Calculated properties

Ac(CN2)Cl (P21/m) by DFT (r2SCAN) => mean net atomic charge of Ac from Bader analysis 2.31 e, mean net atomic charge of C from Bader analysis 1.75 e, mean net atomic charge of N from Bader analysis -1.64 e, mean net atomic charge of Cl from Bader analysis -0.79 e
ThSn2 (Cmcm) by DFT (r2SCAN) => mean net atomic charge of Th from Bader analysis 1.51 e, mean net atomic charge of Sn from Bader analysis -0.75 e
La6RhSb2 (P-62m) by r2SCAN+rVV10 => mean net atomic charge of La from Bader analysis 0.93 e, mean net atomic charge of Rh from Bader analysis -2.02 e, mean net atomic charge of Sb from Bader analysis -1.78 e
YAgCr2O8 (I-4) by DFT (r2SCAN) => mean net atomic charge of Ag from Bader analysis 0.89 e, mean net atomic charge of Y from Bader analysis 2.35 e, mean net atomic charge of Cr from Bader analysis 2.21 e, mean net atomic charge of O from Bader analysis -0.96 e
Y4RhSe3 (Cmmm) by DFT (r2SCAN) => mean net atomic charge of Y from Bader analysis 1.73 e, mean net atomic charge of Rh from Bader analysis -2.34 e, mean net atomic charge of Se from Bader analysis -1.53 e
hexagonal barium titanium trisulfide (P6_3/mmc) by DFT (r2SCAN) => mean net atomic charge of Ba from Bader analysis 1.57 e, mean net atomic charge of Ti from Bader analysis 1.85 e, mean net atomic charge of S from Bader analysis -1.14 e
Hf6C5O (C2/m) by DFT (r2SCAN) => mean net atomic charge of Hf from Bader analysis 2.06 e, mean net atomic charge of C from Bader analysis -2.17 e, mean net atomic charge of O from Bader analysis -1.49 e
Y4NBr3Cl2 (C2/m) by r2SCAN+rVV10 => mean net atomic charge of Y from Bader analysis 1.57 e, mean net atomic charge of N from Bader analysis -2.20 e, mean net atomic charge of Br from Bader analysis -0.82 e, mean net atomic charge of Cl from Bader analysis -0.81 e